Calculated properties

| compound | system | functional | remark | result |
|---|---|---|---|---|
| an O vacancy near the interface of orthorhombic Hf0.5Zr0.5O2(100) on amorphous Al2O3 | 1.0 Å into the amorphous Al2O3 from interface 2, at a site bonded to 2 Al + 1 Zr | HSE06 | one site in one model; this method missed its lab check | isotropic Al-27 hyperfine coupling of the atom with the most spin (charge state +1) 636.7 MHz |
| O vacancy near the o-HfO2(100)/a-Al2O3 interface | 1.3 Å into the amorphous Al2O3 from interface 1, at a site bonded to 3 Al | HSE06 | one site in one model; this method missed its lab check | isotropic Al-27 hyperfine coupling of the atom with the most spin (charge state +1) 882.8 MHz |
| interstitial H at the interfaces of SiO2 on both polar surfaces of Al0.25Ga0.75N | 1.5 Å into the amorphous SiO2 from interface 1, the metal face, (0001), of Al0.25Ga0.75N against SiO2, bonded to 1 N at charge +1, bonded to 1 Al at charge -1 | HSE06 | one site in one model; the H stays a proton, with its electrons on the stack's own atoms; this method missed its lab check | isotropic Al-27 hyperfine coupling of the atom with the most spin (charge state 0) 611.1 MHz |